First-principles data

Calculations on Al7Ga8YAs16 [I-42m, no. 121] with hybrid DFT (HSE06) yield a magnetic moment per atom of 0.00 μ_B/atom.
Calculations on Ba9W7O27 [R-3m] with DFT (r2SCAN) yield a mass density of 8.22 g/cc and a N(E_F) of 0.055 per eV per atom.
With DFT (r2SCAN), we obtain for Pb2Pt5Sc [I4/mmm, no. 139] a bulk modulus B of 60 GPa.
Calculations on a HgHf2MgLiB7(0001) slab [P-3m1, no. 164] with DFT (r2SCAN) yield a surface energy per unit area of 0.40 J/m^2.
Calculations on Ti7ZrO16 [C2/m, no. 12] with DFT (r2SCAN) yield a magnetic moment per atom of 0.00 μ_B/atom.
With r2SCAN+rVV10, we obtain for BiGaF8 [C2/m] a magnetic moment per atom of 0.00 μ_B/atom.
Calculations on PbRb2O3 [Pnma, no. 62] with DFT (r2SCAN) yield a formation enthalpy of -1.35 eV/atom.
Calculations on Ta2W2O11 [C2/m] with r2SCAN+rVV10 yield a magnetic moment per atom of 0.00 μ_B/atom.
With RPA, on RPBE's structures, we obtain for an orthorhombic Cu3Ge(001) slab (sites: 1) an E_ads(S) from the RPA of -1.14 eV.
Calculations on a LaPb2Cl2F5(511) slab [Cmcm, no. 63] with r2SCAN+rVV10 yield a surface energy per unit area of 0.41 J/m^2.
Calculations on Ti3Al3La5O18 [P-1, no. 2] with hybrid DFT (HSE06) yield a volume per atom of 11.6 A^3/atom.
With DFT (r2SCAN), we obtain for Fe2GaAlB2 [Pmm2] a volume per atom of 10.7 A^3/atom.